{"compound": "Al8Fe4La", "space_group": "I4/mmm, no. 139", "system": "biaxial ε∥ = -0.75%, (001) plane", "method": "SevenNet-l3i5 (machine-learned potential)", "cell volume per atom [Å³ per atom]": 15.0}